DFT results

Heusler TiCo2Mn by PBE => heat of formation -0.29 eV atom⁻¹
Sn5Pb3O8 [P4mm] by MACE-MPA-0 (machine-learned potential) (remark: doubtful: it includes the strain energy of another functional's geometry) => heat of formation -1.35 eV atom⁻¹
InGaNAs [P3m1, no. 156] by SevenNet-l3i5 (machine-learned potential) => heat of formation -0.07 eV atom⁻¹
B2 CoAl by r2SCAN (remark: doubtful: it includes the strain energy of another functional's geometry) => heat of formation -0.57 eV atom⁻¹; vs lab value: formation enthalpy -26.4 kcal/mol (298 K)
HgZnSnS4 [I-4, no. 82] by PET-OMat-S (machine-learned potential) => heat of formation -0.41 eV atom⁻¹
SbNbS4 [P3m1] by LDA (remark: doubtful: it includes the strain energy of another functional's geometry) => heat of formation -0.66 eV atom⁻¹
Ti2PdAu [Pmm2, no. 25] by PBEsol => heat of formation -0.49 eV atom⁻¹
ordered Al0.5Ga0.5As [Cm, no. 8], Cm order with 50% unlike pairs by PBEsol => heat of formation -0.36 eV atom⁻¹
ordered Cd0.5Zn0.5Se0.5Te0.5 [P3m1, no. 156] by PET-OMAD-S (machine-learned potential) => heat of formation -0.43 eV atom⁻¹
YGaN2 [Pmc21] by PET-OMat-S (machine-learned potential) => heat of formation -0.96 eV atom⁻¹
HfSi2C3 [P63mc, no. 186] by SevenNet-0 (machine-learned potential) => heat of formation -0.19 eV atom⁻¹
HfPtS4 [P2/m, no. 10] by LDA (remark: doubtful: it includes the strain energy of another functional's geometry) => heat of formation -1.02 eV atom⁻¹
Hf3CN2 [C2/m, no. 12], C2/m order with 39% unlike pairs by SCAN (remark: doubtful: it includes the strain energy of another functional's geometry) => heat of formation -1.73 eV atom⁻¹
InAg7S4 [C2/m, no. 12] by RPBE+D3 (remark: doubtful: it includes the strain energy of another functional's geometry) => heat of formation -0.04 eV atom⁻¹
Zr3Si5C8 [P-4, no. 81] by PBEsol (remark: doubtful: it includes the strain energy of another functional's geometry) => heat of formation -0.01 eV atom⁻¹
BiSbSeTe2 [R3m, no. 160] by PBE+D3(BJ) => heat of formation -0.25 eV atom⁻¹